Formula  Space group  Case  Theory  Remark  Result
a free-standing (001) film of 4 cation layers cut from polar orthorhombic (Pca21) HfO2  -  polar axis c, 1×2 cell, with 1 × (O²⁻ added on the positive face and O²⁻ taken off on the negative face) per 52 Å² cell  HSE06 on r2SCAN+rVV10 geometries  not checked against measurements; it may have no barrier to the lower form; only metastable; the k-mesh can miss a band edge  electron affinity of the P+ face measured from the bulk E_C 1.84 eV; EA (bulk band edge, negative polar face) 2.74 eV
columbium carbide (NbC)  Fm3̄m, #225  vacancy-assisted Mn migration, on Nb's site, paired with a vacancy of Nb  optB86b-vdW on r2SCAN geometries  the same calculation in r2SCAN missed its lab check  activation energy of diffusion at a fixed vacancy concentration 4.25 eV
elemental magnesium (Mg)  P6₃/mmc, #194  cleavage fracture on (011̄2) planes, with a stepped cut in a cell of 3.17 × 15.06 Å  RPBE on rescaled r2SCAN geometries  not checked against measurements  relaxed work of separation W_sep for the lowest-energy structure found with r2SCAN (both surfaces combined) 1.285 J m⁻²
parallel bilayer of CdI₂-type PbBr₂ in AbC AbC stacking  -  sites lettered from the bottom, anions in capitals  LDA  not checked against measurements  vdW gap d_vdW (atomic plane to atomic plane) 2.756 Å; interlayer shear phonon frequency with the layers treated as rigid 15.0 cm-1; layer-breathing phonon frequency with the layers treated as rigid 24.5 cm-1
AlI_ad on the CoAl(110) facet terminated by both Al and Co and already bearing O adatoms at an areal density of 6.6 nm⁻²  -  0.91 nm² cell  r2SCAN+rVV10//rev-vdW-DF2  the same calculation in rev-vdW-DF2 missed its lab check on clean surfaces; the energy of spin polarization is rev-vdW-DF2's; the slab's lower magnetic state isn't used  adsorption energy (negative values indicate binding) -4.32 eV; change in E_ads with respect to the pristine surface (positive = less strongly bound) -0.71 eV
(2×1)-reconstructed Ge(100) surface with one Ge–OH and one Ge–H per dimer, all Ge–OH on the same side of the row  -  surface Ge atom (bonded to 3 Ge, and to I of the adsorbate; 1.7 Å below the adsorbate-free surface's top heavy atom) beside reacted SiH2I2 (split into H3IO2Si (with H2O2 from the slab, with no bond to the surface), H (on Ge) and I (on Ge)), coverage 0.78 per nm²  HSE06 ΔSCF on r2SCAN+rVV10 geometries  its lab check passed, but had no case like this; a 3p hole stands in for the 3d one; other products may be lower  Ge 3d5/2 binding energy (referenced to the vacuum level of the adsorbate-free surface, calibrated to one measured line) 34.47 eV; germanium 3d5/2 core-electron binding energy shift (ΔCEBE) from the same level in the substrate 0.51 eV
reaction Ir(EtCp)(cod)* → Ir(cyclo[CCH2CH2CHCHCH2CH2CH])(EtCp)* + H* on Ir(111) precovered with 3.7 CO per nm²  -  1.61 nm² cell, cod: 1,5-cyclooctadiene  r2SCAN+rVV10//rev-vdW-DF2  the same calculation in rev-vdW-DF2 missed its lab check on clean surfaces' barriers; any barrier to entering the layer is left out  saddle-point energy with respect to the gaseous reactant -1.32 eV
fluorinated wurtzite ZnO(10-10), with 11.9 F per nm²  -  surface O atom (bonded to 3 Zn; 2.8 Å below the adsorbate-free surface's top heavy atom; one of 2 alike) beside reacted SiHCl3 (split into Cl2HSi (on O) and Cl (on Zn)), coverage 0.75 per nm²  HSE06 ΔSCF on r2SCAN+rVV10 geometries  its lab check passed, but had no case like this; the surface is metastable, as it has a lower form; other products may be lower  O 1s binding energy (referenced to the vacuum level of the adsorbate-free surface, calibrated to one measured line) 536.29 eV; oxygen 1s core-electron binding energy shift (ΔCEBE) from the same level in the substrate -0.96 eV
sinoite (disilicon dinitride oxide)  -  Fe substituting for Si, net spin 3 μB at charge +1 and 4 μB at charge 0  HSE  the spin is unsure; from an extrapolated curve; such barriers missed their lab check, and real ones can be far lower  hole capture barrier from Marcus theory (initial charge state 0) 0.09 eV
H₃PO₄-promoted aqueous hydrolysis of the Si-Si bond of SiH(OH)₂-SiH₃ (Si cluster model)  -  3 further explicit waters, etchant at 1 mol/L, direct path with no adduct  LC-ωPBE-D3(BJ)/SMD//B3LYP-D4  this method missed its lab check; the change with temperature is unreliable  log10 of the Eyring rate constant per bond (s⁻¹) at 80 °C and 1 M etchant -6.0; log10 of the Eyring rate constant per bond (s⁻¹) at 160 °C and 1 M etchant -4.4
anatase TiO₂(001) ALD starting surface with 4.7 terminal hydroxyls (OH) per nm²  -  reaction O-H* + Ti(OEt)4 → O-Ti(OEt)3* + EtOH (first ligand exchange), 1.28 nm² cell  RPBE//r2SCAN+rVV10  not checked against measurements; the path is probably at a poor site  reaction energy from separated reactants to adsorbed products, before desorption 0.56 eV
Ru(0001), with a quarter layer of O in hcp hollows (2×2)  -  surface Ru atom (bonded to O and 9 Ru, and to Cl of the adsorbate; 1.1 Å below the adsorbate-free surface's top heavy atom; one of 2 alike) beside intact adsorbed WCl5, coverage 0.99 per nm²  r2SCAN ΔSCF on r2SCAN+rVV10 geometries  its lab check passed, but had no case like this  Ru 3d5/2 core-level binding energy relative to E_F (calibrated against one experimental peak) 280.13 eV; ruthenium 3d5/2 core-electron binding energy shift (ΔCEBE) from the same level in the substrate 0.14 eV; ΔBE_initial(Ru 3d5/2) vs. substrate peak 0.19 eV; Ru 3d5/2 XPS shift due to final-state effects, measured from the substrate's own peak -0.05 eV